Formula; Space group; System; Functional; Remark; Result; measured
CuIn2SbSe2; F222; -; r2SCAN; -; "lattice constant a 6.154 Å; lattice constant b 6.157 Å; lattice constant c 17.72 Å; density 5.669 g/cm³; mean distance to the nearest neighbour 2.585 Å; mean distance from Cu to its 4 nearest neighbours 2.465 Å"; -
ordered Hf0.6Ti0.4N; I4/mmm; -; r2SCAN; -; volume 11 Å³/atom; -
BaCaBi; P4/nmm; -; vdW-DF2; -; volume 42 Å³/atom; -
Sc4CS3; I4/mmm; sulfur-site selenium (site 2 of 2), 1 out of 12; HSE06; -; density of states within about 0.4 eV of the Fermi level 0.289 states/eV per atom; -
Co2NiSi3 (11-20); P-3m1; t_film = 7.8 Å; r²SCAN+rVV10; -; surface energy 1.2 J/m2; -
KLi2LaI6; R3; -; HSE06; -; computed band gap 4.5 eV; -
Cu2HgSiS2Se2 (110); Fmm2; t_film = 13.9 Å; PET-OMAD-S (machine-learned potential); -; surface energy 0.5 J/m2; -
monoclinic zirconia; -; zirconium-site antimony, 1 out of 16; r2SCAN; -; "computed widest gap near the Fermi level 2.021 eV; computed gap between filled and empty levels 0.532 eV"; undoped ZrO2 (monoclinic, P21/c): band gap = 5.83 eV (direct)
MgBe2S3 (010); Cc; t_film = 5.5 Å; LAK; -; computed smallest direct gap 3.685 eV; -
Ca3In3Sn2 (110); Cmcm; t_film = 8.7 Å; BEEF-vdW; -; work function 4.0 eV; -
CeTeCl; P4/nmm; (001) surface, 8.1 Å film; HISS; doubtful: it includes the strain energy of another functional's geometry; surface energy 0.3 J/m2; -
chalcopyrite copper indium telluride; -; tellurium-site bismuth, 25% Bi substitution; r2SCAN; -; "lattice constant a 6.247 Å; lattice constant c 12.62 Å; mean distance from the doped site to its 4 nearest neighbours 2.763 Å; change in volume per atom 1.453 %"; -